First-principles data

| crystal | symmetry | system | theory | remark | work function [eV] |
|---|---|---|---|---|---|
| Re1 S1 Se1 | P-3m1 | two-dimensional crystal, 3 layers | DFT-LDA | doubtful | 4.4 |